Calculated properties

At the PBEsol+D3(BJ) level, alpha-LiGaO₂ (#166) (+2.4% uniaxial strain parallel to [112̄0]) shows a hole mass (harmonic mean over directions) of 1.541 m_e, an energy relative to the unstrained cell of 4.802 meV/atom and a uniaxial stress, positive in tension of 7.149 GPa.

According to SevenNet-l3i5 (machine-learned potential), MoSi2-type Hf₂Cu (#139) (+1.6% equibiaxial strain in (001), other strain components zero) has a lowest optical phonon at the zone centre (negative if imaginary) of 93.13 cm⁻¹.

According to PBEsol, Mg₂TiO₄ (#227) (in the unit cell of Mg₂SiO₄) has a mean electron effective mass of 2.00 electron masses.

At the PBE level, Ta6TiSiC4 (P-6m2) shows a density of states within about 0.4 eV of the Fermi level of 0.577 states/eV per atom.